B2GP-PLYP-D3(BJ)//ωB97X-D3(BJ) gives gaseous W(CO)2 (name: dicarbonyltungsten) (remark: not checked against measurements) a vertical ionisation energy (VIE) of 7.72 eV, an electron affinity at the fixed neutral geometry of 1.55 eV, an adiabatic electron affinity of 1.63 eV and an anion vertical detachment energy of 1.63 eV.

CCSD(T)//ωB97X-D3(BJ) predicts that gaseous TaI3 (name: tantalum triiodide) (remark: not checked against measurements; a ground state's spin is unsure) has a vertical ionisation energy (VIE) of 6.93 eV, an adiabatic IP of 6.91 eV and an adiabatic electron affinity of 1.94 eV.

r2SCAN-D4//ωB97X-D3(BJ) predicts that gaseous TaMe3 (name: trimethyltantalum) (remark: not checked against measurements; a ground state's spin is unsure) has a vertical ionisation energy (VIE) of 6.32 eV, an adiabatic IP of 6.05 eV, an electron affinity at the fixed neutral geometry of 0.06 eV, an adiabatic electron affinity of 0.20 eV and an anion vertical detachment energy of 0.43 eV.

r2SCAN-D4//ωB97X-D3(BJ) gives gaseous Pd(allyl)(OH) (name: (allyl)(hydroxo)palladium) (remark: not checked against measurements) a vertical ionisation energy (VIE) of 8.30 eV, an adiabatic IP of 8.13 eV, an electron affinity at the fixed neutral geometry of 0.43 eV, an adiabatic electron affinity of 0.90 eV and an anion vertical detachment energy of 1.19 eV.

r2SCAN-D4//ωB97X-D3(BJ) gives gaseous MoO2(OH)2 (name: dihydroxodioxomolybdenum) (remark: not checked against measurements) a vertical ionisation energy (VIE) of 11.14 eV, an adiabatic IP of 10.66 eV, an electron affinity at the fixed neutral geometry of 0.26 eV, an adiabatic electron affinity of 1.29 eV and an anion vertical detachment energy of 2.23 eV.

B2GP-PLYP-D3(BJ)//ωB97X-D3(BJ) predicts that gaseous MoF2 (name: molybdenum difluoride) (remark: not checked against measurements) has a vertical ionisation energy (VIE) of 8.90 eV and an adiabatic IP of 8.75 eV.

B2GP-PLYP-D3(BJ)//ωB97X-D3(BJ) gives gaseous InH2(NH2) (name: amidodihydridoindium) (remark: not checked against measurements) a vertical ionisation energy (VIE) of 9.20 eV, an adiabatic IP of 8.53 eV, an adiabatic electron affinity of 0.26 eV and an anion vertical detachment energy of 0.98 eV.

ωB97M-V//ωB97X-D3(BJ) predicts that gaseous Ru(CO)2(PH3) (name: dicarbonyl(phosphine)ruthenium) (remark: not checked against measurements) has a vertical ionisation energy (VIE) of 6.81 eV, an electron affinity at the fixed neutral geometry of 0.83 eV, an adiabatic electron affinity of 1.09 eV and an anion vertical detachment energy of 1.60 eV.

r2SCAN-D4//ωB97X-D3(BJ) gives gaseous NbCl (name: niobium monochloride) (remark: not checked against measurements) a vertical ionisation energy (VIE) of 7.38 eV, an adiabatic IP of 7.30 eV and an electron affinity at the fixed neutral geometry of 0.78 eV.

PBE0-D3(BJ)//ωB97X-D3(BJ) predicts that gaseous Rh(C4H6) (name: (butadiene)rhodium) (remark: not checked against measurements) has a vertical ionisation energy (VIE) of 6.45 eV, an adiabatic IP of 6.19 eV and an electron affinity at the fixed neutral geometry of 0.40 eV.

PBE0-D3(BJ)//ωB97X-D3(BJ) predicts that gaseous [AlMe2(OiPr)]2 (name: isopropoxodimethylaluminium dimer) (remark: not checked against measurements) has a vertical ionisation energy (VIE) of 8.32 eV and an adiabatic IP of 7.96 eV.

B2GP-PLYP-D3(BJ)//ωB97X-D3(BJ) predicts that gaseous TiF3(NMe2) (name: (dimethylamido)trifluorotitanium) (remark: not checked against measurements) has a vertical ionisation energy (VIE) of 9.53 eV, an adiabatic IP of 8.88 eV, an electron affinity at the fixed neutral geometry of 0.14 eV, an adiabatic electron affinity of 1.01 eV and an anion vertical detachment energy of 1.62 eV.

r2SCAN-D4//ωB97X-D3(BJ) gives gaseous ScCl2(SMe) (name: dichloro(methanethiolato)scandium) (remark: not checked against measurements) a vertical ionisation energy (VIE) of 9.42 eV, an adiabatic IP of 8.77 eV, an electron affinity at the fixed neutral geometry of 1.32 eV, an adiabatic electron affinity of 1.54 eV and an anion vertical detachment energy of 1.75 eV.

ωB97M-V//ωB97X-D3(BJ) predicts that gaseous NiOCl (name: chlorooxonickel) (remark: not checked against measurements; spin-contaminated) has a vertical ionisation energy (VIE) of 11.25 eV.

CCSD(T)//ωB97X-D3(BJ) predicts that gaseous GeH2(NH2) (name: amidodihydridogermanium) (remark: not checked against measurements) has a vertical ionisation energy (VIE) of 7.70 eV, an adiabatic IP of 6.80 eV, an electron affinity at the fixed neutral geometry of 0.67 eV, an adiabatic electron affinity of 1.41 eV and an anion vertical detachment energy of 2.21 eV.

CCSD(T)//ωB97X-D3(BJ) predicts that gaseous Si(vinyl)F2 (name: difluoro(vinyl)silicon) (remark: not checked against measurements) has a vertical ionisation energy (VIE) of 8.79 eV, an adiabatic IP of 7.45 eV, an electron affinity at the fixed neutral geometry of 1.08 eV, an adiabatic electron affinity of 1.79 eV and an anion vertical detachment energy of 2.48 eV.